Calculated properties

tetragonal N₂OZr₂(1 0 1) surface (space group I4/mmm, #139), film thickness 3.8 Å / HSE06 / electron affinity: 1.69 eV
2H delafossite AgAlO₂(10-10) surface, film thickness 5.0 Å / HISS / electron affinity: 2.95 eV
SiAs2, neutral Si vacancy (site 2 of 2) in a sheet, 48-atom cell / HSE06 / electron affinity: 4.80 eV
orthorhombic Ba₂F₆Pb(1 0 0) surface (space group Immm, #71), film thickness 4.3 Å / LDA / electron affinity: 0.73 eV
orthorhombic-II HfO₂(0 1 0) surface, film thickness 8.2 Å / r2SCAN+rVV10 / electron affinity: 2.94 eV; vs measured: HfO2 (phase not stated): electron affinity = 2.5 eV
MgZrN2, (001) film, about 11 Å thick ({11-20} on the underlying hexagonal axes), with Cd for the outermost Mg / LDA / electron affinity: 2.55 eV
trigonal ordered Mg₀.₅Cd₀.₂₅Hg₀.₂₅Se(11-20) surface (space group P3m1, #156), film thickness 4.3 Å / HSEsol / electron affinity: 3.47 eV
monoclinic In₃ScSe₆Y₂(0 1 0) surface (space group C2/m, #12), film thickness 18.0 Å / LDA / electron affinity: 3.41 eV
orthorhombic CeO₄Sr₂(0 1 0) surface (space group Pbam, #55), film thickness 10.3 Å / HSE06 / electron affinity: 1.05 eV
InSSbSe₂, neutral missing selenium atom (next to 3 Sb) in a sheet, 35-atom simulation cell / SCAN+rVV10 (remark: doubtful) / electron affinity: 4.48 eV
orthorhombic IO₂Ta (space group Cmcm, #63), 2D sheet, layer count 2 / TASK / electron affinity: 4.45 eV
orthorhombic ordered Mg₀.₄Cd₀.₆Te(1 0 0) surface (space group Imm2, #44), film thickness 6.9 Å / HSE06 / electron affinity: 3.29 eV